First-principles data

Y3SbS (space group Pnma) was studied in r2SCAN+rVV10, where its Fermi-level DOS including spin-orbit effects equals 0.41 per eV per atom.

Within r2SCAN+rVV10, NaNpI4 (space group C2/m) is found to have a net spin moment of 0.67 μB/atom.

Within r2SCAN, Mg2WRh3 (space group P4/mmm) is found to have an interband ε_2 at 3 eV of 13 and an interband ε_2 at 5 eV of 8.8.

C13H15N3O5 (space group P-1) was studied in r2SCAN+rVV10, where its average Bader volume of C equals 9.0 Å3, its average Bader volume of H equals 4.2 Å3, its average Bader volume of O equals 17.4 Å3 and its average Bader volume of N equals 16.5 Å3.